DFT results

We ran HSE06 on F on O's site next to La on Hf's site in monoclinic HfO2 (P21/c) (charge -1, spin 1/2, on the O site with 3 Hf at a mean 2.08 Å, about C1 symmetry, nucleus: Hf with 7 O at 2.04 to 2.25 Å, 5.62 Å from the atom with the most spin) (remark: this charge is never the stable one) and found that its net unpaired spin inside the atomic Voronoi polyhedron is 0.010 electrons, its l = 0 projected spin population in the atom's PAW sphere is 0.001 electrons and its d-orbital spin population in the atom's PAW sphere is 0.009 electrons.
We ran HSE06+rVV10 on r2SCAN+rVV10 geometries on one Pb atom on free-standing single-layer 1T-PtSe$_2$ with one Pt atom removed (remark: not checked against measurements; the atom pulls one of the sheet's from its place; leaving the opening costs more) and found that its E$_a$ for penetration of the sheet from above, from the landing site is 1.27 eV and its activation energy for passing through the sheet from below, starting from the landing site is 1.22 eV.
We ran HSEsol on a Sc substitutional on Al in corundum (Al$_2$O$_3$) (ground-state configuration in each charge state) (remark: not checked against measurements) and found that its relaxation volume for q = +1, E$_F$ at the VBM is 9.1 Å3 and its relaxation volume ΔV$_{rel}$ of the +1 charge state, Fermi energy at the conduction band edge is 17.1 Å3.
We ran harmonic transition-state theory on r2SCAN+rVV10//rev-vdW-DF2 on AlFI* dissociation to AlI* + F* on the (110) face of Al-terminated D0₂₃ (ZrAl3-type) ZrAl$_3$ (remark: the same calculation in rev-vdW-DF2 missed its lab check on barriers) and found that its 200 °C forward rate constant, log10(k/s⁻¹) is 7.1, its 300 °C forward rate constant, log10(k/s⁻¹) is 8.1, its 400 °C forward rate constant, log10(k/s⁻¹) is 8.9 and its log10 of the backward rate constant in site⁻¹ s⁻¹ at 300 °C and unit coverages is 9.6.
When Sn (I41/amd) (white-tin-type structure, in shear on (010) along [001], other stresses relaxed) is calculated with r²SCAN, the strain normal to the shear plane at 1.4% shear strain is 0.0 %, the strain normal to the shear plane at 3.5% shear strain is 0.0 %, the strain normal to the shear plane at 5.2% shear strain is -0.2 %, the strain normal to the shear plane at 6.1% shear strain is -0.4 %, the strain normal to the shear plane at 7% shear strain is -0.7 % and the strain normal to the shear plane at 7.4% shear strain is -0.9 %.
When a Bi substitutional on Al in tetragonal AlInP$_2$ (#115) is calculated with HSE06, the highest thermodynamically stable charge state is 2 e and the lower end of the stable charge-state range is 0.00 e.
When Ga-on-Al substitutional defect near the amorphous Al$_2$O$_3$/amorphous InGa$_3$Zn$_2$O$_8$ heterointerface (at a depth of 0.3 Å in amorphous Al$_2$O$_3$ from interface 2, 4-fold coordinated by O) is calculated with TASK (remark: one site in one model; one charge is only metastable; the glass itself may hold the carrier; the same calculation in HSE06 missed its lab check), the +1/0 CTL referenced to the VBM of amorphous InGa$_3$Zn$_2$O$_8$ is -0.14 eV.
We ran HSE06 (partly with r2SCAN force constants) + T-matrix and Boltzmann transport on a Ta substitutional on Ga in zinc-blende GaAs (#216) (defect charge +2, concentration 1e20 cm⁻³, carrier-phonon scattering not included) (remark: the same calculation in r2SCAN missed its lab check on dopants that give free carriers; the defect's scattering is probably a little low; from a small supercell, whose images affect the defect strongly) and found that its defect contribution to the mean phonon scattering rate at 0.5 THz is 0.093 ns⁻¹, its defect contribution to the mean phonon scattering rate at 1 THz is 2.2 ns⁻¹, its defect contribution to the mean phonon scattering rate at 1.5 THz is 28 ns⁻¹, its defect contribution to the mean phonon scattering rate at 2 THz is 110 ns⁻¹, its defect contribution to the mean phonon scattering rate at 3 THz is 59 ns⁻¹ and its defect contribution to the mean phonon scattering rate at 4 THz is 71 ns⁻¹.
We ran RPBE//rev-vdW-DF2 on the loss of one F atom from adsorbed RhF$_6$ to the Rh(111) surface, leaving RhF$_5$* and F*, at an aluminum precoverage of 11.9 atoms per nm² (slab cell with a surface area of 1.01 nm²) (remark: the search may have missed a lower arrangement of the layer; further bonds break past the saddle) and found that its transition-state energy relative to the gas-phase reactant is -7.51 eV and its TS energy shift, covered minus clean surface, gas-referenced is -5.22 eV.
We ran r2SCAN+rVV10 on Pca2₁ Hf$_{0.5}$Zr$_{0.5}$O$_2$ with Al on 12.5% and Mo on 6.25% of the cation sites (σ = 0, one Hf$_{13}$Zr$_{13}$Al$_4$Mo$_2$O$_{64}$ SQS supercell, coherent polarization reversal with polar/spacer layer exchange) (remark: another path to the same state is lower) and found that its V$_{TS}$ per cation is 34.23 Å3 and its calculated E$_g$ (at the transition state) is 2.31 eV.
When a single Bi adatom on bare W-terminated WC(0001) is calculated with RPBE (remark: the same calculation in r2SCAN+rVV10 missed its lab check on barriers), the activation energy for adatom hopping along the easiest direction is 0.390 eV.
We ran GGA-PBEsol on the band of the C-C stretch of CH3 bonded to C (mixed with the skeletal bend at SiH2 bonded to N and O; bend of OH bonded to Ga and In; the 3rd highest in wavenumber of 3 such; one mode per cell) at the reacting site before the step O-H* + O-SiH2(NHtBu)* → (O)2SiH2* + tBuNH2 (earlier: SiH2(NHtBu)2 binds at O-H and loses NHtBu as tBuNH2) on amorphous InGaZnO4 with 6.9 OH per nm² (1.2 nm² cell) (remark: such values missed their lab check in r2SCAN+rVV10; one small patch, and a learned potential made the glass) and found that its harm. freq. is 745 cm⁻¹.
We ran r²SCAN on a regular Si-Si bond plus S near the Si$_4$O$_5$N$_2$-on-Si(001) interface (0.1 Å from interface 2 on the amorphous Si$_4$O$_5$N$_2$ side) (remark: one site in one model; one charge is only metastable; the passivant doesn't stay bonded at the defect; includes a wider rearrangement of the stack; the same calculation in HSE06 missed its lab check) and found that its thermodynamic transition level ε(0/-1) relative to the Si valence band maximum is 1.80 eV, its thermodynamic transition level ε(0/-2) relative to the Si valence band maximum is 1.30 eV and its thermodynamic transition level ε(-1/-2) relative to the Si valence band maximum is 0.80 eV.
We ran r2SCAN+rVV10 on one Ti atom adsorbed on the Al(111) slab with an applied equibiaxial tensile strain of 3% (remark: this method missed its lab check on metal adatoms) and found that its E$_{ad}$, free-atom reference (negative for exothermic adsorption) is -3.006 eV.
We ran r2SCAN+rVV10 on the reaction Si-O + H2 → Si-H + H-O of one molecule with one Si-O bond in vitreous MgSiO$_3$ (for one 1.56 Å Si–O bond chosen for a low-energy transition state, attacked Si bonded to 4 O, leaving O bonded to 1 Si and 1 Mg with a bond angle of 144°) (remark: a learned potential made the glass; the attacked bond doesn't fully break) and found that its calculated Γ-point band gap of the cell at the transition state is 3.45 eV and its calculated zone-center band gap of the reacted supercell is 4.03 eV.
When SiH2I2 adsorbed on Si0.5Ge0.5(100)-(2×1), with one Cl on each dimer atom (coverage 0.82 per nm², intact) is calculated with r2SCAN+rVV10 (remark: one random arrangement of the alloy; at best metastable, as a reacted form is lower in r2SCAN+rVV10), the minimum nonbonded I(ads)···Cl(surf) distance is 3.83 Å, the largest change in I–Si bond distance upon adsorption is 0.008 Å and the largest change in Si–H bond distance upon adsorption is 0.001 Å.
We ran RPBE//rev-vdW-DF2 on c-[C(C(CH)(CH$_3$))CHCHC(CH$_3$)(O)CHCH]* + O* → c-[C(C(CH)(CH$_3$))CCHC(CH$_3$)(O)CHCH]* + OH* on Ru(10$\bar{1}$1) and found that its reaction barrier referenced to the separately adsorbed reactants is 1.80 eV.
When an ordered monolayer of the alkyne C20H38 (C-H* + R-C≡CH → C-CH=CHR*, R = octadecyl) on diamond(111) with complete H termination of the top C atoms, one H each (packing density 4.56 molecules/nm², 1 per supercell) is calculated with r2SCAN+rVV10 on rev-vdW-DF2 geometries (remark: not checked against measurements), the energy change per molecule on reaction of the gas with the uncoated surface (negative if energy is released) is -2.77 eV.
When polar orthorhombic (Pca21) ZrO2 with Mg on 6.25% of the cation sites and W on 6.25% of the cation sites (stress-free, one quasi-random Zr28Mg2W2O64 cell, single domain, axis 1 the long one and 3 along the polarization as counted from fluorite) is calculated with r²SCAN (remark: not checked against measurements), the stress-form piezoelectric constant (e33) is -1.81 C m⁻², the stress-form piezoelectric constant (e31) is -2.90 C m⁻², the stress-form piezoelectric constant (e32) is -2.11 C m⁻², the stress-form piezoelectric constant (e15) is -0.43 C m⁻² and the stress-form piezoelectric constant (e24) is 0.70 C m⁻².
We ran HSE06 on an O vacancy with one H 2.7 Å away (charge 0; as H on metal; the missing O was bonded to 2 In and 1 Zn; the metals nearest to the vacant site are In at 1.7 Å, Zn at 2.1 Å, In at 2.2 Å, In at 3.1 Å and Zn at 3.7 Å) in a-InZnO (In:Zn = 1:1) (remark: not checked against measurements; a learned potential made the glass) and found that its energy measured from the midpoint of the two neighbouring charge states' energies (never thermodynamically stable if positive) is 1.16 eV.
When a bilayer of WSiGeN4 (N-Si-N-W-N-Ge-N from the bottom) on WSiGeN4 (N-Ge-N-W-N-Si-N from the bottom) midway between AbBcBbA BaAcAaB and AbBcBbA CbBaBbC stacking (sites lettered from the bottom, anions in capitals) is calculated with rev-vdW-DF2 (remark: not checked against measurements), the energy above the AbBcBbA BaAcAaB stacking is 39.98 meV per unit cell and the interlayer gap Δz between the interfacial atomic planes is 3.097 Å.
We ran r2SCAN+rVV10 on a shorted capacitor of tetragonal (P42/nmc) HfO2 (100) between N-ended TiN(111) electrodes (8 cation planes thick, clamped to the polar phase's lattice, pseudocubic indices, fourfold axis in the plane along the polar phase's long axis, rock-salt TiN strained to fit the film, abrupt single-domain model) (remark: not checked against measurements; an electrode reconstructed) and found that its out-of-plane zero-field polarization of the structure at the film center, relative to cubic fluorite is 4.2 μC cm⁻², its mid-film electric displacement is 4.4 μC cm⁻² and its out-of-plane strain at the film centre with respect to bulk constrained to the same in-plane lattice is 0.3 %.
We ran rev-vdW-DF2 on an ordered monolayer of the alcohol C4H10O (R-OH → RO* + H*, R = butyl, H* on a surface anion) on uncoated rutile-phase TiO$_2$(110) (packing density 2.61 molecules/nm², 1 per supercell) (remark: this kind of calculation missed its lab check; sensitive to the slab's thickness; such changes were mostly too negative) and found that its coating-induced vacuum level shift without band bending is -1.43 eV.
We ran r²SCAN on rutile GeO2 (P42/mnm) with Sb on 6.25% of the Ge sites (2.2×10²¹ cm⁻³) (periodic array of neutral dopants, at the undoped r2SCAN lattice, no spin-orbit coupling) (remark: not checked against measurements) and found that its Fermi level relative to the conduction band minimum is 1.495 eV.
We ran r²SCAN on interstitial O at the (11-21)[1-100] symmetric tilt grain boundary in hcp Ti (GB doped with 1 O per 0.25 nm², tension along z (GB normal) at 0 K, ε$_{xx}$ = ε$_{yy}$ = 0, 36-site bicrystal, min. width 5.1 Å, inter-GB distance 13 Å, ε$_{zz}$ referred to the undoped bicrystal length, σ$_{zz}$ > 0 for tension) (remark: a lower structure of the boundary may exist; the cell's two boundaries interact; the boundary hardly binds this guest, so it's unlikely to reach this coverage; not fully relaxed; a rearranged structure's, as it has already given way in part) and found that its axial stress at an applied strain of 30.75% is 11.4 GPa, its axial stress at an applied strain of 31.5% is 12.4 GPa and its axial stress at an applied strain of 33% is 12.5 GPa.
We ran r2SCAN+rVV10 on r2SCAN geometries on cleavage on the (10-10) plane of hexagonal MoP (#187) (WC-type structure, cut between atomic planes 1.87 Å apart, with P outermost on one side and Mo on the other, reconstructed in a cell of 6.36 × 6.47 Å) (remark: not checked against measurements; r2SCAN probably overstates the clean faces' magnetism) and found that its Griffith work of fracture after relaxation (both fracture surfaces together, lowest-energy structure identified by r2SCAN) is 4.60 J m-2.
When an O monovacancy close to the am-SiO$_2$/beta-Ga$_2$O$_3$($\bar{2}$01) heterointerface (5.1 Å into the amorphous SiO2 from interface 1, total charge 0, reaction: Si-Si + a free H atom → Si• + H-Si, or a bridge of H) is calculated with HISS + transition-state theory with a kT/h prefactor (remark: one path at one site in one model; not checked against measurements), the zero-point-corrected log10 of the reverse reaction rate in s⁻¹ at 125 °C is -2.3 and the zero-point-corrected log10 of the reverse reaction rate in s⁻¹ at 400 °C is 4.2.
When H_i in a-In-Sn-O (In:Sn = 9:1) (number of atoms: 153, sample index: 4) is calculated with HISS + transition-state theory with r2SCAN prefactors (remark: a learned potential made the glass; the activation energy is too high, to judge by measurements on In-Ga-Zn oxides), the activation energy for defect diffusion (charge +1, 100–400 °C) is 1.12 eV and the log10 of the Arrhenius prefactor of the diffusivity in cm²/s for charge +1 between 100 and 400 °C is -1.3.
We ran GGA-PBEsol on W_2 on clean Ge(100)-p(2×2) with buckled dimers (lowest-energy structure found, surface reactions included) (remark: the same calculation in r2SCAN+rVV10 missed its lab check; may include a change of the surface itself; an atom lies within the surface; the lowest form lies wholly beneath the top layer; it reacts with the surface, and a lower structure may well be missing) and found that its energy per atom to break the cluster up completely into isolated adatoms on the surface is -0.23 eV and its excess energy per atom relative to the bulk metal is 1.72 eV.
When a Si substitutional on Pb in galena (PbS) is calculated with DD-RSH-CAM (remark: this method missed its lab check), the highest thermodynamically stable charge state is 2 e and the lower end of the stable charge-state range is 0.00 e.
We ran HSE06 on r2SCAN geometries on an In atom (bonded to 6 O at 2.12 to 2.30 Å) in amorphous In-Ga-Zn oxide (In:Ga:Zn = 2:1:1) (defect-free, quenched sample 8) (remark: such values missed their lab check, which had only other elements; a learned potential made the glass) and found that its ¹¹⁵In quadrupole coupling C_Q (eQV_zz/h) is -104 MHz.
We ran HSE06 on a Pt substitutional on In in cubic Al$_3$InP$_4$ (#215) (alloy with ordered site occupancies) (remark: a charge may not be stable) and found that its highest thermodynamically stable charge state is 2 e.